Computed values

When a P-substituted Si dangling bond back-bonded to two C and one N near the interface between nitrided SiO₂ and 4H-SiC(11-20) (site 0.7 Å into 4H-SiC from slab interface 1) is calculated with TASK (remark: one site in one model; shallow levels aren't counted), the equilibrium defect charge at EF − EV = 0, referenced to the 4H-SiC valence band is 1 e and the equilibrium charge state at EF = EC in 4H-SiC is 0.00 e.